gaseous SbH2(OSiMe3), name: dihydrido(trimethylsiloxo)antimony by G0W0@ωB97X-D3(BJ)//ωB97X-D3(BJ) => binding energy of occupied level 1 (counted from the highest, with levels of like energy grouped) 9.7 eV
one adsorbed Pd atom on an Au(100) substrate by RPBE (remark: the same calculation in r2SCAN+rVV10 missed its lab check on metal adatoms) => adsorption energy from the free atom (negative if bound) -2.656 eV
three-coordinated Si dangling-bond site (all three neighbours O) near the interface of SiO2 on a Si(001) substrate, interface model 3, 3.6 Å into the amorphous SiO2 from interface 2, total charge 0, reaction: Si-H + NH3 → Si-NH2 + H2 by r2SCAN + harmonic transition-state theory (remark: one path at one site in one model; the reactants have a lower arrangement; only H's modes are counted; no tunnelling; not checked against measurements) => kinetic isotope effect on the forward rate, hydrogen over deuterium (at 125 °C) 4.9, kinetic isotope effect on the forward rate, hydrogen over deuterium (at 400 °C) 2.7
amorphous mixed oxide of indium, gallium and zinc in the atomic proportions 1:4:1, O atom (neighbours Ga at 1.80 Å (which has 4 O), Ga at 1.85 Å (4 O), In at 2.31 Å (6 O)), defect-free, melt-quenched sample 6 by LAK ΔSCF on r2SCAN geometries (remark: not checked against measurements; a learned potential made the glass) => core-level O 1s binding-energy shift (relative to its element's mean in the defect-free film) -0.07 eV
zinc-blende BAs, Vac(As), total magnetic moment 0 μB for q = +1 and 1 μB for q = 0 by HISS (remark: the same atoms are lower as another defect; this method missed its lab check) => transition level above valence band (+1/0) 0.94 eV, transition level below conduction band (+1/0) 1.21 eV
Hf-O bond cleavage in the Hf(OH)3-OY(OH)2(H2O) cluster model of doped or mixed HfO2 by H3PO4 in aqueous solution, 1 M etchant, 3 more waters treated explicitly, bond from the metal to the incoming group forms first by ωB97M-V/SMD//B3LYP-D4 (remark: this method missed its lab check; the change with temperature is unreliable; the metal has fewer neighbors than in many solids, so may react far more easily than its film; the metal may hold too few waters; ωB97M-V's barriers on metals are below measured ones; forms with a further bridge, which can be much lower, were left out) => Gibbs energy barrier at 80 °C (largest rise from the reactants or any minimum reached first, even off the path) 49.4 kJ/mol, log10 of the Eyring rate per bond in s⁻¹ (80 °C, 1 mol/L of etchant) 5.6, Gibbs energy barrier at 160 °C (largest rise from the reactants or any minimum reached first, even off the path) 50.5 kJ/mol, log10 of the Eyring rate per bond in s⁻¹ (160 °C, 1 mol/L of etchant) 6.9
amorphous indium zinc oxide with an atomic In:Zn ratio of 2:1, Zn atom (neighbours O at 2.11, 2.11, 2.16 and 2.37 Å; H at 1.59 Å; nearest metal Zn at 2.75 Å; 1.59 Å from the defect) at interstitial H (charge -1; as H on metal; nearest metals Zn at 1.6 Å, Zn at 2.2 Å, Zn at 2.7 Å, In at 2.8 Å and Zn at 3.0 Å) by LAK ΔSCF on r2SCAN geometries (remark: not checked against measurements; a learned potential made the glass; usually not the lowest form at this charge; includes a lasting rearrangement of the glass; without the cell's charged background, about 0.2 eV higher per unit of positive charge) => core-level Zn 2p binding-energy shift (relative to its element's mean in the defect-free film) 0.50 eV
amorphous mixed oxide of indium, gallium and zinc in the atomic proportions 2:3:1, O atom (neighbours Ga at 1.96 Å (which has 5 O), Zn at 1.98 Å (4 O), In at 2.07 Å (5 O), In at 2.48 Å (6 O)), no defects, quench #2, broadening = 1 eV, energy calibrated to expt. ZnO peak by LAK with a full core hole on r2SCAN geometries (remark: such values missed their lab check; a learned potential made the glass) => onset of the O K-edge absorption (where the cross-section reaches 0.25 Mb) 531.56 eV, centroid of the O K-edge absorption (over 528 to 548 eV) 538.74 eV, peak energy of the O K-edge absorption (1st of 3 peaks) 534.4 eV, peak energy of the O K-edge absorption (2nd of 3 peaks) 538.4 eV, peak energy of the O K-edge absorption (3rd of 3 peaks) 547.2 eV
a single Cu adatom on Ta(110) with Bi in a quarter of its top layer by RPBE (remark: not checked against measurements; the adatom is metastable, as it's lower once it enters or rearranges the surface; probably depends on the cell's size; the added element's arrangement is assumed) => hopping diffusion barrier in the easiest direction 0.706 eV
hydroxylated rutile-SnO2(110) carrying 4.7 terminal OH nm⁻² and 4.7 bridging OH nm⁻², reaction O-H* + InMe2(dmp) → O-InMe(dmp)* + CH4 (first ligand exchange; dmp = 3-dimethylaminopropyl), 1.29 nm² surface cell by r2SCAN+rVV10 (remark: this method missed its lab check on barriers; a barrierless path may exist; a higher saddle may lie on the way; other bonds change too; sensitive to the slab's thickness) => activation barrier (from the adsorbed state) 0.28 eV, transition-state energy (relative to the separated reactants) -0.41 eV, reverse barrier (from the adsorbed products) 1.72 eV, overall barrier (largest rise from any state to a later one, desorption included) 0.28 eV
α-quartz GeO2 (space group P3_121), F(O)-F(O), charge state -1, total spin 1/2, approximate point group C1 by HSE06 (remark: this charge is never the stable one) => net spin on all the F atoms 0.05 electrons, net spin on all the Ge atoms 0.62 electrons, net spin on all the O atoms 0.33 electrons
Mo (space group Im-3m), Cl-Cl pair (Cl on Mo's site), 108-site supercell, 2.78 Å apart, on lattice sites 2.73 Å apart, sharing no host neighbours by PBEsol on rescaled r2SCAN geometries (remark: the same calculation in r2SCAN missed its lab check on indium's pairs in Cu and Ag) => binding energy (positive if they attract) 0.778 eV
cubic Y2O3 (space group Ia-3), Zr(Y)-Zr(Y), charge -1, spin 1/2, on the Y site with 6 O at a mean 2.28 Å and the Y site with 6 O at a mean 2.28 Å, about C1 symmetry, nucleus: O with 4 Y at 2.23 to 2.31 Å, 4.07 Å from the atom with the most spin by HSE06 => net p spin on the atom (in its PAW sphere) 0.008 electrons
hexagonal 2H-MoSe2 (P63/mmc) with Se sites 2.08% occupied by F (6.7×10²⁰ dopants/cm³), bulk layered host, neutral dopants in periodic supercell geometry, lattice held at undoped r2SCAN+rVV10 values, site sym. m, w/o SOC by LAK on r2SCAN+rVV10 geometries (remark: not checked against measurements; another form is close in energy, and other methods may prefer it; one dopant per cell can't show mixed charge states) => number of free carriers per dopant in the host's bands 0.00
H in place of one Co atom 1.9 Å below the ferromagnetic Co(0001) surface, H sits at the side of the vacancy, whose formation is included by BEEF-vdW on rescaled rev-vdW-DF2 geometries (remark: the same calculation in rev-vdW-DF2 missed its lab check on pure metals) => substitution energy (H taken from gaseous ½ H2, Co returned to ferromagnetic solid Co) 2.01 eV, segregation energy (from the like site 4.0 Å deep, negative if this site is favored) 0.00 eV
amorphous Ga-Zn oxide (Ga:Zn = 1:5), Zn atom (neighbours O at 1.94, 2.03, 2.05 and 2.18 Å; nearest metal Zn at 2.94 Å; 5.17 Å from the defect) at an O vacancy holding one H (charge 0; as H on metal; the missing O was bonded to 2 Ga and 1 Zn; nearest metals Ga at 1.8 Å, Ga at 1.8 Å, Zn at 1.9 Å, Zn at 3.3 Å and Zn at 3.4 Å) by LAK on r2SCAN geometries (remark: not checked against measurements; a learned potential made the glass; it may ionize in a larger cell; the isotropic part lacks core polarization; this form is never the stable one in HSE06) => isotropic ⁶⁷Zn hyperfine coupling 9.9 MHz, principal ⁶⁷Zn hyperfine value (smallest in size) 9.2 MHz, principal ⁶⁷Zn hyperfine value (middle in size) 9.4 MHz, principal ⁶⁷Zn hyperfine value (largest in size) 11.2 MHz